Calculated properties

Calculations on the calcium zirconium arsenide CaZrAs2 (R-3m) with MACE-MPA-0 (machine-learned potential) yield a V/N of 23.3 Å^3/atom.
Calculations on the sodium iron platinum oxide Na3Fe3PtO8 (R-3m) with GGA-PBEsol (remark: not the ground state; doubtful: the cells may be in different spin or electronic states, so their differences needn't come from the stated change) yield a formation energy from the elements of -1.26 eV/atom.
With r2SCAN meta-GGA, we obtain for VCaAsO6 (Cm) (+0.5% biaxial strain in the (001) plane) (remark: doubtful) a direction-averaged hole mass mh (harmonic mean) of 6.749 m_e.
Calculations on Zn6SSe3Te2 (P3m1) with Stillinger-Weber (force field) (remark: without LO-TO splitting) yield a highest optical phonon frequency at Γ of 418 cm^-1.
With GGA-PBEsol, we obtain for the lithium titanium tungsten oxide Li2TiWO6 (R3) (on the lattice of Li2HfWO6) a calculated bandgap energy of 2.91 eV.
With GGA-PBEsol, we obtain for a nanosheet of TiPSe3 (remark: doubtful) a magnetic moment of 0.20 μ_B/atom.
With GGA-PBEsol, we obtain for Cu3Au-type Au3Pd a lowest zone-center optical phonon frequency (negative if imaginary) of 96.75 cm^-1.
Calculations on WGeSi (I4mm) (+2.25% biaxial strain in the (100) plane, other dimensions held) with GGA-PBEsol yield a near-Fermi-level density of states (DOS, window half-width ≈ 0.2 eV) of 0.221 states/eV per atom, an average Fermi velocity of 4.569 10⁵ m/s, an energy relative to the unstrained structure of 22.02 meV/atom and a mean in-plane normal stress in the tension-positive convention of 10.41 GPa.
Calculations on SrFe2Al2O6 (I4cm) with PBE+U yield a V/N of 15.1 Å^3/atom.
Calculations on 21R-SiC (+0.5% biaxial strain in the (11-20) plane) with EDIP (force field) yield an energy relative to the unstrained structure of 0.792 meV/atom and a mean in-plane normal stress in the tension-positive convention of 2.437 GPa.
Calculations on ordered In0.2Al0.8Sb (R3m) with GGA-PBEsol (remark: doubtful: two programs disagree under PBEsol) yield a me* of 0.16 m_e.
With PBEsol+D3(BJ), we obtain for MgSeO4 (Cmcm) (-1.5% biaxial strain in the (001) plane) an energy relative to the unstrained structure of 2.613 meV/atom and a mean in-plane normal stress in the tension-positive convention of -2.457 GPa.
Calculations on TeMoO6 (P4mm) with GGA-PBE yield a calculated minimum direct band gap of 1.225 eV.
Calculations on paraelectric TaLiO3 (+3% biaxial strain in the (0001) plane) with PET-OMat-S+D3(BJ) (machine-learned potential) yield an energy relative to the unstrained structure of 15.57 meV/atom and a mean in-plane normal stress in the tension-positive convention of 7.377 GPa.
With GGA-PBEsol, we obtain for ordered InP0.25Sb0.75 (Pmm2) a polycrystalline shear modulus in the Voigt-Reuss-Hill approximation of 22.72 GPa, a Young's modulus (Voigt–Reuss–Hill average) of 58.72 GPa, a Poisson's ratio (Voigt–Reuss–Hill average) of 0.292, an empirical Vickers hardness estimate of 3.431 GPa, a vL (polycrystal) of 3.740 km/s and a vt (polycrystal) of 2.027 km/s.
With GGA-PBE, we obtain for the titanium platinum silicide Ti4PtSi3 (Pm) (-3% uniaxial strain along [001]) a near-Fermi-level density of states (DOS, window half-width ≈ 0.2 eV) of 0.796 states/eV per atom, an energy relative to the unstrained structure of 5.105 meV/atom and a uniaxial normal stress (compression negative) of -3.226 GPa.
With PET-OMat-S (machine-learned potential), we obtain for NiCoGeSi (Pm) (+4.5% shear strain between [001] and [010]) an energy relative to the unstrained structure of 6.957 meV/atom and a σ_shear of 3.927 GPa.
Calculations on wurtzite GaP (P63mc) with DFT-LDA yield a polycrystalline shear modulus in the Voigt-Reuss-Hill approximation of 54.16 GPa, a Young's modulus (Voigt–Reuss–Hill average) of 134.4 GPa, a single-crystal elastic constant C11 of 164.9 GPa, a single-crystal elastic constant C12 of 53.73 GPa and a single-crystal elastic constant C13 of 36.54 GPa. When GaP (F-43m) is measured, the shear modulus is 56.5 GPa and the Young's modulus is 142 GPa.
With PET-MAD-S 1.6 (machine-learned potential), we obtain for ordered Hf0.5Ti0.5N (P-6m2) a polycrystalline shear modulus in the Voigt-Reuss-Hill approximation of 188.4 GPa, a Young's modulus (Voigt–Reuss–Hill average) of 445.6 GPa, a single-crystal elastic constant C11 of 510.0 GPa, a single-crystal elastic constant C12 of 103.8 GPa, a single-crystal elastic constant C13 of 76.34 GPa and a single-crystal elastic constant C33 of 573.6 GPa.
With PBE+D3(BJ), we obtain for CuGaO2 (P3m1) a magnetic moment of 0.03 μ_B/atom.
With GGA-PBEsol, we obtain for InBSbAs (Pmm2) a N(EF) of 0.490 states/eV per atom and an average Fermi velocity of 6.126 10⁵ m/s.
With r2SCAN meta-GGA, we obtain for orthorhombic NiGe (+3% biaxial strain in the (001) plane, other dimensions held) a near-Fermi-level density of states (DOS, window half-width ≈ 0.2 eV) of 0.287 states/eV per atom.
Calculations on the nickel gallium sulfide NiGa2S4 (C2/m) (+1.5% uniaxial strain along [010]) with rev-vdW-DF2 yield a magnetic moment of 0.00 μ_B/atom.
Calculations on a nanosheet of indium chloride InCl3 with PBE0@PBE yield an E_vac − E_CBM of 3.39 eV.